Computed values

Within HSE06, the H interstitial near the SiO2/Si(001) interface (model 2) (depth 1.4 Å in Si (interface 1), bonded to 2 Si in charge state +1 and to 1 Si in charge state -1) (remark: one site in one model; shallow levels aren't counted; includes a wider rearrangement of the stack) is found to have a stable charge with the Fermi level at the VBM of Si of 1 e and a stable charge with the Fermi level at the CBM of Si of -1 e. Within TASK, interstitial O near the interfaces of HfO2 over SiO2 on Si(001) (d = 0.8 Å into Si from interface 1, upper SiO2/Si(001) face, 2-fold Si coordination for q = 0, 2-fold for q = -2) (remark: one site in one model; shallow levels aren't counted; the defect moves or rebonds away from this site; its depth differs with its charge) is found to have a stable charge with the Fermi level at the VBM of Si of 0.00 e and a stable charge with the Fermi level at the CBM of Si of -2 e.